DFT results

PBE+D3(BJ) predicts that Sn at the In position (site 5 of 5) in In5AlP4As2 in Cm (sublattice concentration 1/15) (remark: doubtful: it includes the strain energy of another functional's geometry) has a substitution energy E_sub of 0.92 eV.